DFT results

Within HSE06, the P–vacancy complex (P_Si–V_N) in β-Si3N4 (P6_3/m) (charge +1, spin 1/2, on the N site with 3 Si at a mean 1.74 Å, about C1 symmetry, nucleus: Si with 4 N at 1.72 to 1.75 Å, 2.91 Å from the atom with the most spin) (remark: this charge is never the stable one) is found to have a Voronoi atomic spin population ρ of 0.010 electrons, a PAW-sphere s spin population of the atom of 0.002 electrons, an atomic p spin population ρp (PAW sphere) of 0.005 electrons and a d-orbital spin population in the atom's PAW sphere of 0.002 electrons.
The Zr–vacancy complex (Zr_Si–V_O) in α-quartz SiO2 (charge +1, spin 1/2, about C1 symmetry, nucleus: Si with 3 O at 1.58 to 1.59 Å, with the most spin) was studied in HSE06 (remark: this charge is never the stable one), where its Voronoi atomic spin population ρ equals 0.450 electrons, its PAW-sphere s spin population of the atom equals 0.043 electrons, its atomic p spin population ρp (PAW sphere) equals 0.082 electrons and its d-orbital spin population in the atom's PAW sphere equals 0.035 electrons.